DFT results

a shorted capacitor of tetragonal (P4mm) BaTiO3 (001) between Al(001) electrodes, 16 cation planes thick, ending in TiO2 below and BaO above, fcc Al strained to fit the film, started as one domain, polarized toward the top interface, polarity named as it started | RPBE on r²SCAN+rVV10 geometries (remark: the same calculation in HSE06 missed its lab check; the film split into two opposed domains, so its polarization and field are only means; an electrode reconstructed; carriers spilled into the film in r2SCAN+rVV10, so barriers and fields reflect a pinned band edge, not the interface; rough, as the potential in the film isn't linear) | electron SBH at the interface on the tail side of the polarization vector -0.21 eV | electron injection barrier at the electrode to which the polarization points -0.59 eV | EF − EV at the interface that the polarisation points away from 2.04 eV | depth of the valence-band maximum below the electrode Fermi level (P toward the interface) 2.42 eV
a shorted capacitor of tetragonal (P4mm) PbTiO3 (001) between Al(001) electrodes, 16 cation planes thick, ending in TiO2 below and PbO above, fcc Al strained to fit the film, abrupt single-domain model, polarized toward the top interface | PBEsol on r²SCAN+rVV10 geometries (remark: the same calculation in HSE06 missed its lab check; carriers spilled into the film in r2SCAN+rVV10, so barriers and fields reflect a pinned band edge, not the interface) | electron SBH at the interface on the tail side of the polarization vector -0.18 eV | electron injection barrier at the electrode to which the polarization points 0.24 eV | EF − EV at the interface that the polarisation points away from 1.89 eV | depth of the valence-band maximum below the electrode Fermi level (P toward the interface) 1.47 eV
a shorted capacitor of wurtzite Al0.67Sc0.33N (0001) between Mo(110) electrodes, 8 cation planes thick, ordered alloy with zigzag chains of the rarer cation, bcc Mo strained to fit the film, abrupt single-domain model, with Al in place of the metal of the electrode's first plane at its top interface, polarized toward the top interface | PBEsol on r²SCAN+rVV10 geometries (remark: the same calculation in HSE06 missed its lab check; an electrode reconstructed) | electron SBH at the interface on the tail side of the polarization vector 0.82 eV | electron injection barrier at the electrode to which the polarization points 1.09 eV | EF − EV at the interface that the polarisation points away from 2.05 eV | depth of the valence-band maximum below the electrode Fermi level (P toward the interface) 1.78 eV
short-circuited Nb(110)/Hf₀.₅Zr₀.₅O₂(001)/Nb(110) capacitor with a polar Pca2_1 film, thickness 8 cation planes, chemically ordered alloy, bcc-Nb strained in plane to the ferroelectric, atomically sharp interfaces, monodomain, polarization with respect to the cubic fluorite phase | LDA on r²SCAN+rVV10 geometries (remark: the same calculation in HSE06 missed its lab check) | electron injection barrier at the electrode to which the polarization points 0.81 eV
short-circuited TiN(111)/Al₀.₆₇Sc₀.₃₃N(0001)/TiN(111) capacitor with a wurtzite film and Ti-terminated electrodes, 8 cation planes thick, ordered alloy with zigzag chains of the rarer cation, rock-salt TiN strained to fit the film, single domain, with 1/3 O added for each outermost cation at its top interface, polarized toward the top interface | r²SCAN+rVV10 (remark: the same calculation in HSE06 missed its lab check; the electrode is strained by up to 5.6%) | electron SBH at the interface on the tail side of the polarization vector 0.66 eV | electron injection barrier at the electrode to which the polarization points 1.58 eV | EF − EV at the interface that the polarisation points away from 2.70 eV | depth of the valence-band maximum below the electrode Fermi level (P toward the interface) 1.78 eV
shorted Ga₀.₆₇Sc₀.₃₃N thin-film capacitor (wurtzite structure, (0001) orientation) with TiB₂(0001) electrodes terminated by boron, 8 cation planes thick, ordered alloy with zigzag chains of the rarer cation, AlB₂-type TiB₂ strained to fit the film, single domain | HSE06 band edges on the r²SCAN+rVV10 line-up (remark: this method missed its lab check; the electrode is strained by up to 5.3%; an electrode reconstructed; an interface reacted) | electron SBH at the interface on the tail side of the polarization vector 2.01 eV | electron injection barrier at the electrode to which the polarization points 2.95 eV | EF − EV at the interface that the polarisation points away from 2.29 eV | depth of the valence-band maximum below the electrode Fermi level (P toward the interface) 1.35 eV
a shorted capacitor of polar (Pca21) Hf0.5Zr0.5O2 (001) on Ti-ended TiN(111) and under Al(111), 8 cation planes thick, ordered alloy, rock-salt TiN and fcc Al strained to fit the film, abrupt single-domain model, polarization counted from cubic fluorite, polarized toward the top interface | PBEsol with a finer k-mesh on r²SCAN+rVV10 geometries (remark: the same calculation in HSE06 missed its lab check; the top electrode is strained by up to 6.9%; an electrode reconstructed) | electron SBH at the interface on the tail side of the polarization vector 0.86 eV | electron injection barrier at the electrode to which the polarization points 1.48 eV | EF − EV at the interface that the polarisation points away from 3.20 eV | depth of the valence-band maximum below the electrode Fermi level (P toward the interface) 2.58 eV
RhAl(110)/FE-Hf₀.₅Zr₀.₅O₂(001) (Pca2_1)/RhAl(110) junction at zero bias (short circuit), single-domain ordered-alloy film of 8 cation layers, abrupt interfaces, CsCl-type RhAl coherently strained to the film, cubic fluorite as the polarization reference | PBEsol on r²SCAN+rVV10 geometries (remark: the same calculation in HSE06 missed its lab check) | electron injection barrier at the electrode to which the polarization points 1.93 eV
short-circuited thin-film capacitor of (001)-oriented P4mm BaTiO₃ contacted by the SrO planes of two SrIrO₃(001) electrodes, 17 cation-containing layers, TiO₂ facing the electrodes, cubic SrIrO₃ perovskite strained into registry with the film, atomically abrupt, monodomain | self-consistent HSE06 on r²SCAN+rVV10 geometries (remark: the same calculation in HSE06 missed its lab check; a hybrid is unreliable in the metal) | electron SBH at the interface on the tail side of the polarization vector 1.99 eV | electron injection barrier at the electrode to which the polarization points 1.34 eV | EF − EV at the interface that the polarisation points away from 1.33 eV | depth of the valence-band maximum below the electrode Fermi level (P toward the interface) 1.98 eV
shorted metal-ferroelectric-metal structure of Pca2_1 Hf₀.₅Zr₀.₅O₂(001) with Ta-terminated TaN(111) as top and bottom electrodes, 8 cation planes thick, ordered alloy, rock-salt TaN strained to fit the film, abrupt single-domain model, polarization counted from cubic fluorite, with 1 O removed for each outermost cation at its top interface, polarized toward the top interface | PBEsol on r²SCAN+rVV10 geometries (remark: the same calculation in HSE06 missed its lab check; an electrode reconstructed) | electron SBH at the interface on the tail side of the polarization vector 0.76 eV | electron injection barrier at the electrode to which the polarization points 0.43 eV | EF − EV at the interface that the polarisation points away from 3.26 eV | depth of the valence-band maximum below the electrode Fermi level (P toward the interface) 3.59 eV
polar tetragonal (P4mm) PbTiO₃(001) slab between the (001) faces of two short-circuited platinum electrodes, TiO₂-terminated, 17 cation planes thick, fcc Pt electrodes lattice-matched to the film, sharp monodomain model, top interface's terminal cations fully replaced by Al, P pointing up, toward the top interface | TASK on r²SCAN+rVV10 geometries (remark: the same calculation in HSE06 missed its lab check; carriers spilled into the film in r2SCAN+rVV10, so barriers and fields reflect a pinned band edge, not the interface) | electron SBH at the interface on the tail side of the polarization vector 0.99 eV | electron injection barrier at the electrode to which the polarization points -0.10 eV | EF − EV at the interface that the polarisation points away from 1.53 eV | depth of the valence-band maximum below the electrode Fermi level (P toward the interface) 2.62 eV
short-circuited Ir/o-Hf₀.₅Zr₀.₅O₂/Ir heterostructure (polar Pca2_1 phase, all layers (111)-oriented), 6 cation planes thick, ordered alloy, fcc Ir strained to fit the film, abrupt single-domain model, polarization counted from cubic fluorite, with 1/2 O removed and 1/2 F added for each outermost cation at its top interface, polarized toward the top interface | PBEsol with a finer k-mesh on r²SCAN+rVV10 geometries (remark: the same calculation in HSE06 missed its lab check) | electron SBH at the interface on the tail side of the polarization vector 1.78 eV | electron injection barrier at the electrode to which the polarization points 1.76 eV | EF − EV at the interface that the polarisation points away from 2.20 eV | depth of the valence-band maximum below the electrode Fermi level (P toward the interface) 2.23 eV
shorted Al₀.₇₅Y₀.₂₅N thin-film capacitor (wurtzite structure, (0001) orientation) with ZrB₂(0001) electrodes terminated by zirconium, 8-cation-layer monodomain film, minority cations ordered in zigzag chains, sharp interfaces, AlB₂-structure ZrB₂ electrodes strained to the film lattice | r²SCAN+rVV10 (remark: the same calculation in HSE06 missed its lab check; the electrode is strained by up to 5.6%; carriers spilled into the film in r2SCAN+rVV10, so barriers and fields reflect a pinned band edge, not the interface) | electron SBH at the interface on the tail side of the polarization vector -0.73 eV | electron injection barrier at the electrode to which the polarization points 1.54 eV | EF − EV at the interface that the polarisation points away from 4.01 eV | depth of the valence-band maximum below the electrode Fermi level (P toward the interface) 1.73 eV
a shorted capacitor of polar (Pca21) Hf0.5Zr0.5O2 (001) between RuAl(110) electrodes, 8 cation planes thick, ordered alloy, CsCl-type RuAl strained to fit the film, abrupt single-domain model, polarization counted from cubic fluorite, with 1/2 O added for each outermost cation at its top interface, polarized away from the top interface | HSE06 band edges on the r²SCAN+rVV10 line-up (remark: this method missed its lab check) | electron SBH at the interface on the tail side of the polarization vector 2.08 eV | electron injection barrier at the electrode to which the polarization points 2.11 eV | EF − EV at the interface that the polarisation points away from 3.70 eV | depth of the valence-band maximum below the electrode Fermi level (P toward the interface) 3.66 eV
short-circuited ZrN(111)/ZnO(0001)/ZrN(111) capacitor with a wurtzite film and N-terminated electrodes, single-domain film of 8 cation layers, sharp interfaces, rocksalt ZrN electrodes strained to the film lattice | HSE06 band edges on the r²SCAN+rVV10 line-up (remark: this method missed its lab check; carriers spilled into the film in r2SCAN+rVV10, so barriers and fields reflect a pinned band edge, not the interface) | electron SBH at the interface on the tail side of the polarization vector 1.85 eV | electron injection barrier at the electrode to which the polarization points 0.41 eV | EF − EV at the interface that the polarisation points away from 0.71 eV | depth of the valence-band maximum below the electrode Fermi level (P toward the interface) 2.15 eV
short-circuited NbN(111)/Al₀.₈₆Sc₀.₁₄N(0001)/NbN(111) capacitor with a wurtzite film and N-terminated electrodes, monodomain film with 8 cation planes, chemically ordered with the minority cation in zigzag chains, lattice mismatch taken up by straining the rocksalt NbN | r²SCAN+rVV10 (remark: the same calculation in HSE06 missed its lab check; an electrode reconstructed; an interface reacted) | electron SBH at the interface on the tail side of the polarization vector 3.09 eV | electron injection barrier at the electrode to which the polarization points 2.51 eV | EF − EV at the interface that the polarisation points away from 0.55 eV | depth of the valence-band maximum below the electrode Fermi level (P toward the interface) 1.13 eV